First-principles data

Zr₃SnN [Cmcm], O_{N}, 1 in 6 by HSE06 → density of states N(E) averaged over approximately E_F ± 0.4 eV 0.382 states/eV per atom
PbSnS₂(010) surface [C2/m], 4.1 Å film by r²SCAN+SOC → VBM depth below vacuum 4.97 eV
CdAs2 [I4122], Hf substituting for Cd, 1 in 8 by LDA → calculated ε(lowest unoccupied) − ε(highest occupied) 0.000 eV
W [Im3̄m], Ta_{W}, 1 in 32 by r²SCAN → substitution energy -0.55 eV
BaRhCu₂(112̄0) surface [R3m], 4.3 Å film by HSEsol+SOC → density of states N(E) averaged over approximately E_F ± 0.2 eV 0.500 states/eV per atom
MgCu₂SiTe₄ [I4̄2m], Ge_{Si}, 1 in 4 by r²SCAN → substitution energy 0.05 eV
Mg₂B [P3̄m1], Ga_{B}, 1 in 18 by r²SCAN → substitution energy 1.93 eV
ordered Hf₀.₅Ti₀.₅Ni(100) surface [P2₁/m], 14.2 Å film by PBEsol → workfunction 3.97 eV